Relaxed structures from a DFT study of the reaction Si3H8* → SiH3SiHSiH3* + H* on Si-terminated tetragonal MoSi2(112) precovered with 8.1 Cl per nm²

They can include metastable forms and reference structures, such as a clean host or a free molecule. Learned potentials proposed many of the starting structures, and made any amorphous part.

A slab (Cl10Mo24Si60), relaxed in rev-vdW-DF2 with the first 48 atoms held:
94
Lattice="12.8556 0 0 -3.222 9.6417 0 0 0 27.5" pbc="T T F"
Si 3.178 3.18 6
Si 9.606 3.18 6
Si -0.039 6.394 6
Si 6.389 6.394 6
Si 3.172 9.608 6
Si 9.6 9.608 6
Si 5.609 2.397 6.673
Si 12.036 2.397 6.673
Si 2.392 5.611 6.673
Si 8.82 5.611 6.673
Si -0.825 8.825 6.673
Si 5.603 8.825 6.673
Mo 1.581 1.583 7.321
Mo 8.009 1.583 7.321
Mo 4.793 4.797 7.321
Mo 11.22 4.797 7.321
Mo 1.576 8.011 7.321
Mo 8.004 8.011 7.321
Si 3.982 0.769 7.968
Si 10.41 0.769 7.968
Si 0.765 3.983 7.968
Si 7.193 3.983 7.968
Si 3.977 7.197 7.968
Si 10.404 7.197 7.968
Si 3.196 3.199 8.641
Si 9.624 3.199 8.641
Si -0.02 6.413 8.641
Si 6.407 6.413 8.641
Si 3.191 9.627 8.641
Si 9.619 9.627 8.641
Mo 5.597 2.385 9.289
Mo 12.024 2.385 9.289
Mo 2.38 5.599 9.289
Mo 8.808 5.599 9.289
Mo -0.836 8.813 9.289
Mo 5.591 8.813 9.289
Si 1.57 1.571 9.937
Si 7.997 1.571 9.937
Si 4.781 4.785 9.937
Si 11.209 4.785 9.937
Si 1.564 7.999 9.937
Si 7.992 7.999 9.937
Si 4 0.787 10.609
Si 10.428 0.787 10.609
Si 0.784 4.001 10.609
Si 7.212 4.001 10.609
Si 3.995 7.215 10.609
Si 10.423 7.215 10.609
Mo 3.187 3.184 11.227
Mo 9.612 3.196 11.242
Mo -0.017 6.416 11.314
Mo 6.4 6.385 11.256
Mo 3.193 9.621 11.253
Mo 9.604 9.617 11.256
Si 5.551 2.448 11.809
Si 2.404 5.604 11.9
Si 8.761 5.648 11.884
Si -0.816 8.799 11.876
Si 5.582 8.803 11.9
Si 12.025 2.374 12.027
Si 8.121 1.579 12.496
Si -1.491 4.712 12.562
Si 1.63 8.045 12.612
Si 1.589 1.607 12.668
Si 4.773 4.745 12.708
Si 7.994 7.964 12.785
Mo 3.99 0.76 13.124
Mo 4.017 7.21 13.136
Mo 10.408 0.776 13.21
Mo 7.24 3.939 13.205
Mo 0.889 4.035 13.168
Mo -2.389 7.268 13.214
Si 9.634 9.601 13.749
Si 3.25 3.048 13.831
Si 6.325 6.438 13.842
Si 6.168 1.742 13.984
Si 9.534 4.864 14.017
Si -0.117 6.251 13.959
Si 9.185 2.599 14.511
Si 2.891 5.366 14.498
Si 5.791 8.715 14.529
Si -0.923 9.133 14.482
Si 2.872 9.08 14.463
Si 11.7 1.48 15.159
Cl 0.058 3.247 15.454
Cl 6.597 5.032 15.498
Cl 9.689 6.434 15.561
Cl 0.3 6.58 16.008
Cl 8.594 2.425 16.523
Cl 2.49 9.065 16.521
Cl -1.128 9.48 16.529
Cl 3.203 5.054 16.554
Cl 5.841 8.417 16.592
Cl 11.673 0.874 17.115
